When InRbS2 [I4/mcm, tetragonal] (element: In) is calculated with r2SCAN+rVV10, the principal component of the electric field gradient at the indium nucleus is -6.65 10²¹ V/m², the EFG asymmetry parameter η at In is 0.00, the ¹¹⁵In quadrupolar coupling constant CQ is 124.17 MHz and the frequency of the highest ¹¹⁵In nuclear quadrupole resonance transition is 20.70 MHz.